DFT results

Q: What does DFT-LDA give for copper monoxide (CuO) in P4₂/mmc (-2.4% uniaxial strain along [100])?
A: The softest optical mode frequency at q = 0 (negative if unstable) is 177.1 cm⁻¹.

Task: estimate the DFT-LDA result for Nb2Mn3Sn in R-3m.
Answer: magnetic moment 0.5 μB per atom

Q: What does DFT (PBEsol) give for CsRb3AuICl2 in Pm?
A: The average volume per atom is 41 Å³ per atom.

Task: estimate the PET-OMat-S (machine-learned potential) result for ordered AlAs₀.₇₅Sb₀.₂₅ in P3m1 (on the lattice of Ga4As3Sb) (remark: without LO-TO splitting).
Answer: highest Γ-point phonon frequency 355 cm⁻¹

Task: estimate the DFT (PBEsol) result for Cs₄H₄TeS₃ in Cm.
Answer: mean first-shell distance ⟨R⟩ for the Cs site 3.083 Å

Q: What does DFT-LDA give for PdLa₂Mg₂ in I4/mmm?
A: The theoretical band-gap energy is 0.0 eV.

Q: What does PET-OMat-S+D3(BJ) (machine-learned potential) give for Sn₂ZrS₃Se₃ in P3m1 (+0.5% biaxial strain in the (0001) plane)?
A: The average volume per atom is 24 Å³ per atom.

Q: What does SCAN give for ordered In₀.₅Ga₀.₅SbSeTe₂ in Pm (remark: doubtful: it includes the strain energy of another functional's geometry)?
A: The formation energy from the elements is -0.2 eV/atom.

Q: What does DFT (r2SCAN) give for ZnAgSrGe₂ in I-4m2 (remark: without LO-TO splitting)?
A: The highest Γ-point phonon frequency is 229 cm⁻¹.

Q: What does OFR2 give for Ag₃Rb₃Sb₂ in R-3m (on the lattice of Cs3Ag3Sb2)?
A: The theoretical band-gap energy is 1.4 eV.

Q: What does SevenNet-l3i5 (machine-learned potential) give for ZrCuAg2 in I4/mmm?
A: The c44 is 48.04 GPa, the ν_VRH is 0.390, the longitudinal sound speed in the polycrystalline material is 4.185 km/s, the isotropic aggregate V_S is 1.777 km/s and the Debye temperature (elastic) is 229.6 K.

Q: What does PET-MAD-S 1.6 (machine-learned potential) give for FrNaCuPo2 in I-4m2 (remark: doubtful: it relaxed to a cell whose proportions differ from the given one's by over 8%)?
A: The average volume per atom is 35 Å³ per atom.

Q: What does DFT (r2SCAN) give for ZnInNb₄C₂ in P-6m2?
A: The ρ(300 K) is 41 μΩ cm.

Task: estimate the DFT (r2SCAN) result for Y4SbS3 in Cmmm.
Answer: average volume per atom 23 Å³ per atom

Q: What does rSCAN give for AlHg₂CuSe₄ in I-42m?
A: The average volume per atom is 25 Å³ per atom.

Q: What does hybrid DFT (HSE06) give for SrIn2Se4 in I422?
A: The theoretical lowest direct band-gap energy E_dir is 2.697 eV.